{"compound": "amorphous In-Ga-Zn-O (In:Ga:Zn = 2:2:1)", "system": "In atom (bonded to 5 O at 2.08 to 2.58 Å), defect-free, quenched sample 5", "method": "r2SCAN meta-GGA", "remark": "such values missed their lab check, which had only other elements; a learned potential made the glass", "¹¹⁵In nuclear quadrupole coupling constant (C_Q) [MHz]": -194, "asymmetry η_Q of the quadrupole coupling tensor": 0.32}